formula & system & theory & remark & result \\
\hline
the reaction CCHCHCHCC* → CCCHCHCC* + H* on Rh(100) & - & harmonic transition-state theory on r2SCAN+rVV10//rev-vdW-DF2 & the same calculation in rev-vdW-DF2 missed its lab check on barriers & log10 k_fwd (s⁻¹) at 200 °C 10.0; log10 k_fwd (s⁻¹) at 300 °C 10.5; log10 k_fwd (s⁻¹) at 400 °C 10.9; log10 of the backward rate constant in site⁻¹ s⁻¹ at 300 °C and unit coverages 6.5 \\
the reaction Ru(CH2CHCHCH2)(PhEt)* → Ru(PhEt)* + CH2CHCHCH2* on Ru(0001) precovered with 7.5 O per nm² & 1.59 nm² cell, PhEt: ethylbenzene & harmonic transition-state theory on rev-vdW-DF2 & this method missed its lab check on clean surfaces' barriers; an adsorbate's ring lies on the surface, and has nearly left its metal; an adsorbed state may be short-lived; the barrier may be far too high, as the path may not begin at the reactant's lowest pose; DFT didn't follow the whole path; the saddle is mainly another motion than the bond's breaking; may be too fast, as any rise to the separated fragments isn't counted & log10 k_fwd (s⁻¹) at 200 °C -9.8; log10 k_fwd (s⁻¹) at 300 °C -5.4; log10 k_fwd (s⁻¹) at 400 °C -2.3 \\
reaction Ir(MeCp)(chd)* → Ir(chd)* + (MeCp)* on Ir(211) precovered with 5.5 H per nm² & 1.82 nm² cell, chd: 1,3-cyclohexadiene & harmonic transition-state theory on RPBE//rev-vdW-DF2 & an adsorbate's ring lies on the surface, and has nearly left its metal; may be too fast, as any rise to the separated fragments isn't counted & log10 k_fwd (s⁻¹) at 200 °C 11.9; log10 k_fwd (s⁻¹) at 300 °C 12.2; log10 k_fwd (s⁻¹) at 400 °C 12.4 \\
Al(C5H5)Cl2* → AlCl2* + C5H5* over Al/Ru-terminated RuAl(110) & - & harmonic transition-state theory on optB88-vdW//rev-vdW-DF2 & the same calculation in rev-vdW-DF2 missed its lab check on barriers; an adsorbate's ring lies on the surface, and has nearly left its metal & log10 k_fwd (s⁻¹) at 200 °C 8.8; log10 k_fwd (s⁻¹) at 300 °C 9.7; log10 k_fwd (s⁻¹) at 400 °C 10.3 \\
reaction AlH(CH3)2* → Al(CH3)2* + H* on Al-terminated θ-CuAl2(001) precovered with 1.1 iPr-amd per nm² & 1.83 nm² cell, iPr-amd: N,N'-diisopropylacetamidinate & harmonic transition-state theory on optB88-vdW//rev-vdW-DF2 & the same calculation in rev-vdW-DF2 missed its lab check on clean surfaces' barriers & log10 k_fwd (s⁻¹) at 200 °C 8.5; log10 k_fwd (s⁻¹) at 300 °C 9.3; log10 k_fwd (s⁻¹) at 400 °C 9.9; log10 of the backward rate constant in site⁻¹ s⁻¹ at 300 °C and unit coverages 12.4; log10 of the reactive sticking probability at 300 °C, assuming no blocking by the layer 0.0 \\
the reaction NH2* + O* → NH* + OH* on Si/Ti-terminated C54-TiSi2(131) (axes a < b < c) & - & harmonic transition-state theory on r2SCAN+rVV10//rev-vdW-DF2 & the same calculation in rev-vdW-DF2 missed its lab check on barriers; a much lower path may exist & lg(kf/s⁻¹) at 200 °C, site-normalised, unit coverages -2.5; lg(kf/s⁻¹) at 300 °C, site-normalised, unit coverages 0.2; lg(kf/s⁻¹) at 400 °C, site-normalised, unit coverages 2.2; log10 of the backward rate constant in site⁻¹ s⁻¹ at 300 °C and unit coverages 0.8 \\
surface decomposition of AlH(CH3)Cl* to Al(CH3)Cl* + H* on the Al termination of NiAl(100) & - & harmonic transition-state theory on r2SCAN+rVV10//rev-vdW-DF2 & the same calculation in rev-vdW-DF2 missed its lab check on barriers & log10 k_fwd (s⁻¹) at 200 °C 8.2; log10 k_fwd (s⁻¹) at 300 °C 9.1; log10 k_fwd (s⁻¹) at 400 °C 9.6; log10 of the backward rate constant in site⁻¹ s⁻¹ at 300 °C and unit coverages 9.2; log10 of the reaction probability per gas-surface collision at 300 °C 0.0 \\
reaction AlH3(N(CH3)3)* → AlH2(N(CH3)3)* + H* on a molybdenum (110) surface precovered with 14.3 Al nm⁻² & cell cross-section 1.12 nm^2 & harmonic transition-state theory on r2SCAN+rVV10//rev-vdW-DF2 & the same calculation in rev-vdW-DF2 missed its lab check on clean surfaces' barriers; may be too fast, as any rise to the separated fragments isn't counted & log10 k_fwd (s⁻¹) at 200 °C 8.2; log10 k_fwd (s⁻¹) at 300 °C 9.1; log10 k_fwd (s⁻¹) at 400 °C 9.7; log10 of the reaction probability per gas-surface collision at 300 °C 0.0 \\
MoO2Cl2* dissociation into MoO2Cl* and Cl* on the Si-terminated (112) surface of tetragonal MoSi2 with 7.3 preadsorbed H atoms per nm² & cell cross-section 1.24 nm^2 & harmonic transition-state theory on RPBE//rev-vdW-DF2 & the surface itself rearranges; the layer rearranges into a higher form than its reference, and a lower one may exist; an adsorbed state may be short-lived; it may split as it lands; may be too fast, as any rise to the separated fragments isn't counted & log10 k_fwd (s⁻¹) at 200 °C 11.2; log10 k_fwd (s⁻¹) at 300 °C 11.5; log10 k_fwd (s⁻¹) at 400 °C 11.7 \\